Relaxed structures from a DFT study of an N vacancy near the interface of HfO2 on GaN(0001)

They can include metastable forms and reference structures, such as a clean host or a free molecule. Learned potentials proposed many of the starting structures, and made any amorphous part.

A periodic cell (Ga150H8Hf72N149O146, charge -1), relaxed in HSE06:
525
Lattice="11.037 11.47 0 -11.92 11.47 0 0.3635 -0.1144 23.3649" pbc="T T T"
N -2.521 2.605 0.093
N 2.571 3.974 0.107
N -6.584 6.386 0.128
N 4.897 6.382 0.116
N 1.838 7.023 0.141
N -1.229 7.871 0.104
N -10.483 10.253 0.122
N 0.995 10.252 0.114
N -5.197 11.889 0.093
N 6.282 11.894 0.079
N -2.967 14.067 0.092
N -6.137 14.837 0.085
N 5.338 14.85 0.085
N 2.129 15.445 0.123
N -1.666 19.34 0.1
N 0.574 1.589 0.198
N -0.497 4.723 0.156
N -4.479 8.633 0.218
N 7.003 8.635 0.201
N -7.311 9.345 0.224
N 4.169 9.345 0.213
N 0.132 13.058 0.197
N -0.939 16.19 0.161
N 1.4 18.493 0.153
N -3.467 5.637 0.28
N -2.145 10.923 0.34
N 9.335 10.927 0.333
N -3.905 17.102 0.271
N -8.251 12.447 0.371
N 3.228 12.449 0.367
Ga 4.376 4.563 0.715
Ga 0.555 8.428 0.704
Ga -2.659 9.075 0.735
Ga 3.934 16.04 0.725
Ga 0.117 19.898 0.706
Ga -3.097 20.547 0.723
Ga -0.739 2.913 0.831
Ga -3.929 3.788 0.783
Ga 1.266 5.258 0.8
Ga -1.64 6.106 0.833
Ga 5.846 10.078 0.835
Ga -8.68 10.596 0.773
Ga 2.798 10.596 0.763
Ga -3.433 12.311 0.797
Ga 8.048 12.317 0.785
Ga -1.185 14.378 0.83
Ga -4.371 15.253 0.783
Ga 0.824 16.73 0.808
Ga -2.08 17.576 0.83
Ga 3.558 7.605 0.885
Ga -5.638 10.075 0.852
Ga -6.526 13.091 0.881
Ga 4.953 13.098 0.869
Ga -9.67 13.672 0.902
Ga 1.807 13.67 0.907
Ga -5.282 18.329 0.937
Ga 3.119 19.079 0.898
Ga -4.846 6.859 0.953
Ga -11.81 11.388 0.997
Ga -0.332 11.384 0.995
N 4.448 4.569 2.712
N 0.518 8.391 2.704
N -2.591 9.133 2.736
N 4.005 16.045 2.726
N 0.077 19.863 2.712
N -3.029 20.606 2.723
N -0.793 3.006 2.799
N -3.9 3.816 2.757
N 1.363 5.317 2.759
N -1.695 6.101 2.787
N 3.587 7.62 2.81
N -5.648 9.975 2.807
N 5.837 9.98 2.786
N -8.744 10.67 2.768
N 2.73 10.668 2.753
N -3.446 12.229 2.764
N 8.035 12.236 2.751
N -6.537 13.008 2.812
N 4.941 13.012 2.801
N -9.645 13.731 2.837
N 1.829 13.726 2.841
N -1.238 14.468 2.8
N -4.34 15.281 2.757
N 0.919 16.786 2.771
N -2.135 17.569 2.783
N -5.243 18.325 2.838
N 3.14 19.092 2.826
N -4.81 6.855 2.857
N -0.37 11.41 2.891
N -0.809 22.888 2.893
Ga -2.569 2.539 3.411
Ga 2.7 4.064 3.409
Ga -0.383 4.806 3.422
Ga -3.453 5.588 3.434
Ga 4.899 6.327 3.411
Ga 1.803 7.104 3.392
Ga -1.245 7.893 3.393
Ga -4.342 8.664 3.42
Ga 7.138 8.666 3.401
Ga -7.418 9.42 3.412
Ga 4.065 9.425 3.386
Ga -10.491 10.139 3.431
Ga 0.987 10.133 3.43
Ga -2.162 10.909 3.425
Ga 9.315 10.914 3.412
Ga -5.204 11.742 3.438
Ga 6.278 11.747 3.422
Ga 3.171 12.446 3.409
Ga -8.309 12.453 3.419
Ga -3.015 14.002 3.419
Ga -6.12 14.804 3.399
Ga 5.359 14.805 3.396
Ga 2.258 15.527 3.41
Ga -0.831 16.267 3.418
Ga -3.893 17.054 3.427
Ga 4.45 17.804 3.434
Ga 1.359 18.574 3.404
Ga -1.689 19.363 3.384
Ga 0.513 1.752 3.472
Ga 0.066 13.21 3.476
N 4.934 6.34 5.348
N 1.832 7.115 5.346
N 4.062 9.422 5.334
N 0.51 1.767 5.411
N -2.569 2.533 5.374
N 2.708 4.075 5.366
N -0.371 4.825 5.385
N -3.461 5.593 5.383
N -1.246 7.883 5.363
N -4.339 8.647 5.376
N 7.144 8.648 5.355
N -7.428 9.408 5.371
N 0.96 10.145 5.383
N -2.144 10.921 5.38
N 9.334 10.928 5.365
N -5.212 11.709 5.381
N 6.273 11.717 5.362
N -8.316 12.469 5.372
N 3.164 12.456 5.359
N 0.06 13.217 5.417
N -3.016 13.993 5.384
N -6.111 14.779 5.354
N 5.367 14.78 5.351
N 2.268 15.529 5.369
N -0.821 16.278 5.383
N -3.894 17.055 5.377
N 4.471 17.823 5.38
N 1.376 18.579 5.369
N -1.695 19.352 5.355
N 0.52 21.629 5.386
Ga 3.612 7.633 5.947
Ga 2.283 2.288 6.005
Ga -0.808 3.05 6.037
Ga 4.475 4.573 5.996
Ga 1.392 5.355 6.032
Ga -1.691 6.105 6.018
Ga -4.795 6.869 6.011
Ga 6.692 6.868 5.992
Ga 0.519 8.364 6.039
Ga -2.574 9.142 6.032
Ga 8.902 9.15 6.016
Ga -5.663 9.92 6.007
Ga 5.822 9.925 5.981
Ga -8.751 10.683 6.005
Ga 2.724 10.667 5.997
Ga -0.37 11.416 6.02
Ga 11.103 11.442 5.999
Ga -3.449 12.202 6.024
Ga 8.032 12.213 6.01
Ga -6.543 12.984 5.98
Ga 4.934 12.979 5.967
Ga 1.839 13.731 5.989
Ga -1.254 14.502 6.043
Ga -4.343 15.272 6.002
Ga 7.138 15.275 5.997
Ga 4.036 16.04 5.994
Ga 0.94 16.798 6.013
Ga -2.131 17.57 6.012
Ga 3.143 19.1 6.003
Ga 0.059 19.852 6.02
N 4.478 4.571 7.938
N 6.708 6.873 7.948
N 3.672 7.65 7.864
N 5.832 9.926 7.925
N 2.708 10.665 7.942
N -6.534 12.97 7.92
N 4.938 12.96 7.907
N 1.837 13.73 7.934
N 7.14 15.266 7.947
N 4.043 16.04 7.936
N 2.284 2.308 7.953
N -0.8 3.058 8.004
N 1.392 5.387 7.997
N -1.708 6.1 7.975
N -4.806 6.872 7.969
N 0.523 8.342 7.995
N -2.573 9.143 7.988
N 8.908 9.158 7.972
N -5.672 9.912 7.955
N -8.759 10.693 7.953
N -0.364 11.418 7.978
N 11.104 11.463 7.951
N -3.446 12.185 7.977
N 8.038 12.202 7.961
N -1.245 14.5 8.018
N -4.337 15.265 7.956
N 0.942 16.798 7.981
N -2.13 17.565 7.975
N 3.136 19.101 7.964
N 0.051 19.855 7.978
Ga -8.306 12.495 8.55
Ga 3.173 12.452 8.539
Ga 5.361 14.739 8.531
Ga -6.126 14.754 8.548
Ga 2.285 15.508 8.55
Ga 0.537 1.764 8.598
Ga 2.705 4.104 8.607
Ga -0.369 4.865 8.646
Ga -3.477 5.593 8.585
Ga 4.934 6.356 8.557
Ga -4.347 8.657 8.633
Ga 7.138 8.664 8.612
Ga -7.435 9.417 8.596
Ga 4.07 9.42 8.552
Ga 0.949 10.12 8.62
Ga -2.117 10.914 8.649
Ga 9.362 10.933 8.633
Ga -5.23 11.688 8.59
Ga 6.26 11.694 8.571
Ga 0.095 13.192 8.605
Ga -3.03 13.969 8.589
Ga 8.459 13.983 8.579
Ga -0.82 16.304 8.644
Ga -3.906 17.062 8.582
Ga 4.46 17.825 8.594
Ga 1.378 18.588 8.609
Ga -1.718 19.348 8.642
Ga 0.502 21.658 8.565
Ga 1.964 7.165 8.697
Ga -1.255 7.868 8.656
N -3.539 5.574 10.531
N 4.896 6.354 10.517
N -7.462 9.43 10.55
N 4.047 9.424 10.503
N -5.231 11.68 10.535
N 6.257 11.669 10.514
N 3.18 12.44 10.462
N -8.301 12.523 10.474
N -6.142 14.745 10.476
N 5.352 14.709 10.455
N 2.31 15.487 10.487
N -3.943 17.059 10.53
N 0.49 21.67 10.499
N 0.561 1.771 10.569
N 2.665 4.173 10.553
N -0.438 4.841 10.63
N -1.327 7.848 10.606
N -4.38 8.674 10.584
N 7.124 8.679 10.563
N 0.929 10.029 10.565
N -2.103 10.921 10.612
N 9.382 10.936 10.597
N 0.12 13.179 10.579
N 8.437 13.944 10.55
N -3.041 13.952 10.56
N 4.417 17.823 10.559
N 1.35 18.582 10.592
N -1.73 19.342 10.601
N -0.817 16.305 10.654
Ga 3.449 7.623 10.936
Ga 7.086 15.239 11.045
Ga -4.393 15.26 11.049
Ga 2.346 2.346 11.135
Ga -0.818 3.022 11.062
Ga 4.475 4.567 11.141
Ga -4.831 6.89 11.139
Ga 6.654 6.904 11.121
Ga -8.783 10.746 11.078
Ga 2.692 10.661 11.09
Ga 4.937 12.939 11.146
Ga 1.919 13.709 11.126
Ga -1.246 14.467 11.071
Ga 4.072 15.99 11.116
Ga 1.023 16.74 11.138
Ga 0.026 19.92 11.12
Ga 5.768 9.93 11.229
Ga -3.48 12.132 11.164
Ga 7.995 12.133 11.153
Ga -6.538 12.976 11.17
Ga 3.114 19.134 11.188
Ga 1.301 5.475 11.34
Ga -1.814 6.093 11.302
Ga 0.433 8.215 11.311
Ga -2.612 9.146 11.335
Ga 8.879 9.158 11.325
Ga -5.717 9.944 11.263
Ga -0.324 11.365 11.276
Ga 11.139 11.459 11.254
Ga -2.222 17.582 11.295
O -0.879 2.787 12.919
O 3.328 7.816 12.918
H -2.645 9.239 12.891
H 8.845 9.247 12.882
O -8.968 10.993 12.87
O 2.492 11.024 12.868
O -1.327 14.262 12.924
O 7.062 15.135 12.914
O -4.408 15.172 12.92
O 4.356 15.701 12.942
O 1.621 16.742 12.948
O -5.089 6.896 12.982
O 6.386 6.929 12.965
O -6.549 12.735 12.972
O 4.92 12.746 12.951
O -9.407 13.801 13.029
O 2.053 13.849 13.019
O -7.107 15.725 12.966
O 0.184 20.092 12.993
O 0.333 0.085 13.124
O 2.111 5.137 13.076
O -2.274 6.215 13.078
O 0.545 8.707 13.125
O -5.835 9.92 13.124
O 5.622 9.937 13.088
O -0.112 11.56 13.143
O -3.613 12.085 13.084
O 7.861 12.076 13.077
O -2.671 17.709 13.069
O 2.949 19.335 13.076
Hf 1.515 7.013 13.826
Hf -3.119 13.949 13.89
Hf 8.374 13.934 13.887
Hf 1.099 18.521 13.892
Hf 0.712 1.941 13.983
Hf 0.248 13.401 13.986
Hf -5.03 5.101 14.079
Hf 5.064 8.076 14.097
Hf 3.467 12.302 14.148
Hf -5.482 16.614 14.063
Hf -6.343 8.037 14.185
Hf -8.016 12.287 14.159
Hf -10.261 10.204 14.337
Hf 2.911 15.823 14.342
Hf 3.403 4.372 14.421
Hf 1.222 10.203 14.366
O 4.702 6.098 14.611
Hf -4.613 11.092 14.601
Hf 6.868 11.083 14.595
O 4.266 17.503 14.617
O -0.052 5.96 14.688
O -0.476 17.46 14.684
O -2.52 4.094 15.039
Hf -2.053 6.186 15.007
O -4.678 9.018 14.987
O 6.759 9.008 14.957
O -2.938 15.574 15.045
Hf -2.481 17.662 15.005
O -10.061 12.259 15.149
O -8.408 10.459 15.181
O 3.096 10.465 15.158
O 1.442 12.303 15.172
O 1.039 14.893 15.192
O 1.5 3.379 15.251
O -1.031 1.838 15.36
O 2.398 5.933 15.445
O -1.473 13.316 15.369
O 3.536 14.006 15.446
O 1.977 17.39 15.428
O 1.445 8.266 15.488
O -6.353 11.841 15.546
O 5.127 11.864 15.533
O -4.2 13.189 15.483
O 7.298 13.174 15.492
O -7.931 13.962 15.487
O 1.001 19.757 15.477
O -4.054 6.295 15.562
O -4.475 17.779 15.564
O -5.945 15.583 15.738
O -0.161 10.182 15.819
O 8.523 10.717 15.845
O 5.578 15.562 15.768
O -0.612 21.628 15.796
O -2.956 10.749 15.873
O -7.199 8.381 16.114
O 4.269 8.408 16.078
O -1.804 7.948 16.22
O -2.241 19.415 16.223
Hf 0.694 4.953 16.329
Hf 0.257 16.423 16.326
Hf 7.804 8.847 16.625
Hf -3.651 8.878 16.664
Hf 10.258 11.649 16.664
Hf -1.223 11.661 16.687
Hf -5.932 13.699 16.673
Hf 5.571 13.697 16.68
Hf 4.202 10.408 16.846
Hf -2.113 3.139 16.883
O -1.528 5.252 16.857
Hf -7.295 10.392 16.865
Hf -2.554 14.625 16.89
O -1.938 16.742 16.85
Hf 2.966 7.175 16.97
Hf -9.412 13.686 17.05
Hf 2.081 13.677 17.022
Hf 2.537 18.597 17.01
O 6.233 10.161 17.136
Hf -0.016 8.588 17.157
O -5.259 10.152 17.164
Hf -0.451 20.058 17.169
O 4.64 5.876 17.295
O 4.209 17.331 17.321
O 2.428 4.343 17.367
Hf -4.799 5.46 17.413
O 1.988 15.808 17.355
Hf -5.259 16.942 17.392
O 0.825 1.207 17.542
O 0.673 6.586 17.533
O -4.4 14.941 17.536
O 0.292 18.068 17.5
O -0.114 3.617 17.621
O 0.39 12.696 17.552
O 7.092 14.913 17.567
O -0.553 15.101 17.63
O -8.379 11.988 17.72
O 3.093 11.985 17.709
O -4.553 7.498 17.894
O 6.892 7.501 17.888
O 2.023 8.901 17.872
O 1.615 20.364 17.87
O -2.127 12.93 18.038
O 9.35 12.908 18.027
O -7.498 14.31 18.113
O 3.98 14.291 18.096
O -0.862 10.202 18.192
O -1.295 21.672 18.184
O -5.816 12.392 18.331
O 5.653 12.373 18.329
O -3.286 9.585 18.679
O 8.192 9.563 18.656
Hf 3.823 4.765 18.787
O -3.08 5.778 18.834
O 4.412 9.828 18.834
Hf 3.382 16.193 18.801
O -3.507 17.275 18.81
Hf -1.107 5.614 18.856
O -7.068 9.85 18.864
Hf -1.542 17.09 18.858
O 3.063 6.739 19.054
O -1.116 7.642 19.138
O 2.622 18.18 19.079
O -1.466 19.116 19.117
Hf 0.036 2.255 19.191
Hf -5.108 10.57 19.177
Hf 6.373 10.557 19.157
Hf -0.393 13.741 19.199
O -6.053 16.335 19.232
O 5.421 16.306 19.243
O 2.114 2.71 19.323
O 1.687 14.218 19.34
Hf -7.577 12.643 19.6
Hf 3.891 12.624 19.606
O -1.406 3.719 19.656
Hf -3.551 7.591 19.705
Hf -8.628 8.915 19.724
Hf 2.846 8.915 19.711
O -1.849 15.197 19.656
Hf -4.021 19.062 19.698
Hf 9.642 10.469 19.941
Hf -1.836 10.48 19.958
O -0.088 0.559 20.312
O -0.516 12.035 20.309
O -5.039 8.911 20.436
O 6.428 8.912 20.431
O -9.163 10.681 20.383
O 2.337 10.696 20.37
O -3.561 11.647 20.439
O 7.912 11.628 20.418
O -6.202 11.549 20.738
O 5.273 11.529 20.726
O -6.358 13.987 20.686
O 5.112 13.971 20.689
O 1.373 5.105 20.752
O 1.338 7.879 20.845
O 0.922 16.585 20.791
O 3.911 4.711 20.945
O 0.913 19.354 20.866
O -2.449 8.753 21.017
O 3.468 16.168 20.959
O -2.884 20.202 20.981
O -1.405 5.891 21.082
O -7.473 7.918 21.137
O 3.994 7.918 21.133
Hf -5.761 15.888 21.137
Hf 5.722 15.876 21.148
O -1.852 17.369 21.072
O -4.585 6.457 21.181
O -0.319 9.865 21.246
O -5.031 17.934 21.175
O 0.199 2.841 21.297
Hf -0.653 7.831 21.303
O -8.959 12.942 21.324
O 2.513 12.943 21.328
O -0.249 14.316 21.3
O -3.985 14.891 21.283
O 7.492 14.871 21.281
Hf -1.079 19.298 21.295
O -0.773 21.335 21.254
Hf 2.142 3.333 21.425
Hf 2.631 6.437 21.433
Hf 1.697 14.808 21.442
Hf 2.204 17.904 21.445
Hf -4.824 12.819 21.506
Hf 6.652 12.802 21.487
Hf -10.487 11.41 21.618
Hf 1 11.409 21.614
Hf -1.478 3.92 21.683
Hf -1.922 15.398 21.684
Hf -5.689 8.019 22.064
Hf 5.778 8.021 22.062
H -3.642 17.221 22.646
H -3.206 5.76 22.656
H -1.678 10.805 22.696
H 9.811 10.809 22.689
H -7.942 12.436 22.719
H 3.532 12.444 22.716
